Computed values

interstitial H near the interface of amorphous Al2O3 on ZnO(11-20), 5.5 Å into the ZnO from interface 1, bonded to 1 O at charge +1, bonded to 3 Zn at charge -1
functional: DFT-HSE06
remark: one site in one model; one charge is only metastable; this method missed its lab check; includes rebonding
vertical transition level relative to the valence band maximum of ZnO, q = 0 → +1: -0.08 eV
ionic relaxation energy in charge state +1 after a vertical transition from charge state 0: 4.34 eV
1D configuration coordinate offset ΔQ, charge states +1/0: 5.9 amu^½ Å